DFT results

According to HSE06-D3(BJ)//r2SCAN+rVV10, the reaction PH3(g) → PH2* + H* (dissociative adsorption) at the two atoms of one dimer (bare Si and bare Si) on otherwise H-covered 3C-SiC(001)-2×1 (1.52 nm² cell) (remark: not checked against measurements) has an adsorption energy before reaction (negative if bound) of -1.39 eV and a reaction energy (from the separated reactants to the product) of -3.49 eV. According to r²SCAN, an extra Cl atom in amorphous W36Si14N50 (mean over cells, at the most stable site) (remark: a most stable site has a host atom moved to another place, and a lower one may have been missed; a learned potential made the glass) has a distance from Cl to the nearest host atom of 2.39 Å and a coordination number of Cl of 4.3. At the HSE06 on r2SCAN geometries level, a Ga atom (bonded to 5 O; 3.48 Å from the defect) at interstitial H (charge -1; as H on metal; nearest metals Ga at 1.6 Å, Zn at 2.2 Å, Ga at 2.5 Å, Zn at 2.9 Å and Zn at 3.0 Å) in amorphous GaZnO_x (Ga/Zn = 1/1) (remark: such values missed their lab check; a learned potential made the glass; usually not the lowest form at this charge) shows a quadrupole coupling C_Q of ⁷¹Ga of -25.4 MHz. According to rev-vdW-DF2//r2SCAN+rVV10, the etch step (*O)3SiF + H2O(g) → (*O)2SiF(OH) + *OH (H2O breaking the Si-O back bond; biaxially strained by -2%) on α-cristobalite SiO2(101) with 4.9 single silanols per nm² (1.57 nm² cell) (remark: not checked against measurements) has an adsorption energy before reaction (negative if bound) of -0.66 eV, a reaction energy (from the separated reactants to the product) of 0.00 eV and a reaction energy (from the separated reactants to the product, at the best site found) of -0.22 eV. According to ωB97M-V//ωB97X-D3(BJ), gaseous Cu(acac)(PMe3) (name: (acetylacetonato)(trimethylphosphine)copper) has a Cu 3d share of the orbital emptied by vertical ionization of 54 %, a O 2p share of the orbital emptied by vertical ionization of 34 %, a C 2p share of the orbital emptied by vertical ionization of 7 % and a root-mean-square radius of the orbital emptied by vertical ionization of 1.7 Å. According to LAK on r2SCAN geometries, an O atom (neighbours In at 2.11 Å (which has 4 O), In at 2.14 Å (4 O), In at 2.20 Å (5 O), In at 2.32 Å (6 O); 3.58 Å from the defect) at an O vacancy with one H 4.1 Å away (charge 0; as H on metal; the missing O was bonded to 2 In and 1 Zn; the metals nearest to the vacant site are In at 1.8 Å, In at 1.9 Å, Zn at 2.2 Å, Zn at 2.5 Å and In at 3.5 Å) in low-density amorphous InGaZnO4 (5.24 g/cm³) (remark: not checked against measurements; a learned potential made the glass; this form is never the stable one in HSE06) has an isotropic ¹⁷O hyperfine coupling of -38.9 MHz, a principal ¹⁷O hyperfine value (smallest in size) of -31.0 MHz, a principal ¹⁷O hyperfine value (middle in size) of -31.1 MHz and a principal ¹⁷O hyperfine value (largest in size) of -54.6 MHz. At the LAK on r2SCAN geometries level, an O atom (bonded to 2 Ga and 1 Zn; 3.45 Å from the defect) at an O vacancy with one H 3.4 Å away (charge +1; as H on metal; the missing O was bonded to 2 Ga and 1 Zn; the metals nearest to the vacant site are Ga at 1.7 Å, Ga at 2.0 Å, Zn at 2.1 Å, Ga at 3.3 Å and Zn at 3.4 Å) in amorphous GaZnO_x (Ga/Zn = 2/1) (remark: such values missed their lab check; a learned potential made the glass) shows a quadrupole coupling C_Q of ¹⁷O of 4.25 MHz. At the DD-PBE0 on HSE06 geometries level, a complex of Ca substituting for Hf and a vacant O site (Ca_Hf–Va_O) in baddeleyite-type HfO2 (charge -1, spin 1/2, on the O site with 3 Hf at a mean 2.08 Å, about C1 symmetry, nucleus: O with 3 Hf at 2.04 to 2.18 Å, 3.73 Å from the atom with the most spin) shows an isotropic ¹⁷O hyperfine coupling a of -7.81 MHz, an axial ¹⁷O hyperfine coupling b (A∥ = a + 2b) of -1.41 MHz, a quadrupole coupling eQVzz/h of ¹⁷O of 1.13 MHz and a net spin on the atom (in its Voronoi cell) of 0.035 electrons.